Bi2CaO6Sn (R3) by DFT-r2SCAN => unit-cell parameter a 5.890 Å, cell parameter along the c axis 14.80 Å
MoTe6V2 (C2/m) by optB88-vdW => density of states N(E) averaged over approximately E_F ± 0.2 eV 0.416 states/eV per atom